- cubic HgF (F4̄3m): LDA (remark: doubtful: it includes the strain energy of another functional's geometry) formation energy per atom -0.89 eV/atom [expt.: Hg2F2 (I4/mmm): formation enthalpy -485.34 kJ/mol (298 K)]
- CuSc4AlTe8 (P-42m): PET-OMat-S (machine-learned potential) formation energy per atom -0.74 eV/atom
- orthorhombic PbSnGe₂ (Pmc2₁): r2SCAN formation energy per atom 0.15 eV/atom
- tetragonal Cu₂YGeP (I4mm): HSE06 (remark: doubtful: it includes the strain energy of another functional's geometry) formation energy per atom -0.62 eV/atom
- orthorhombic Pd₃Pt₃ScY₅ (Imm2): LDA (remark: doubtful: it includes the strain energy of another functional's geometry) formation energy per atom -1.03 eV/atom
- cubic Ca₃PbO₄ (Pm3̄m): HSE06 formation energy per atom -2.44 eV/atom
- trigonal NbTaC₂ (P3̄m1): AM05 (remark: doubtful: it includes the strain energy of another functional's geometry) formation energy per atom -0.41 eV/atom
- monoclinic Gd₂BaTe₃ (C2/m): PET-OMat-S (machine-learned potential) formation energy per atom -1.52 eV/atom
- hexagonal MoCoAs₂ (P6₃/mmc): HSE06 formation energy per atom -0.24 eV/atom
- Ba2CuAgSb2 (P-6m2): HSE06 formation energy per atom -0.89 eV/atom
- CoNiAl2 (P4/mmm): PBEsol formation energy per atom -0.63 eV/atom
- tetragonal TaSn₂ScO₆ (P4/mmm): MACE-MPA-0 (machine-learned potential) formation energy per atom -2.39 eV/atom
- Cd7BeS6Se2 (P3m1): PBEsol formation energy per atom -0.61 eV/atom
- monoclinic Sc₃Sb₂Te (C2/c): SCAN+rVV10 (remark: doubtful: it includes the strain energy of another functional's geometry) formation energy per atom -1.14 eV/atom
- tetragonal AlMg₂LiSe₄ (I4̄): SevenNet-l3i5 (machine-learned potential) formation energy per atom -1.16 eV/atom
- WO2 (Fm-3m): WC formation energy per atom -1.50 eV/atom [expt.: WO2 (P21/c): formation enthalpy -134 kcal/mol]